Computed values

We ran vdW-DF-C09 on Co3Sn4 (C2/m) (ferromagnetically ordered) and found that its magnetic moment is 0.13 μB per atom.